First-principles data

Task: estimate the rev-vdW-DF2 result for the reaction Ru(tmm)(CO)2* → Ru(tmm)(CO)* + CO* on Ru(10-15) (tmm: trimethylenemethane) (remark: this method missed its lab check).
Answer: activation barrier from the adsorbed reactant 0.18 eV

Task: estimate the r²SCAN+rVV10//rev-vdW-DF2 result for decomposition of adsorbed CHCCC to adsorbed CHC and adsorbed C2 on the Mo(110) surface (remark: the same calculation in rev-vdW-DF2 missed its lab check).
Answer: activation barrier from the adsorbed reactant 0.61 eV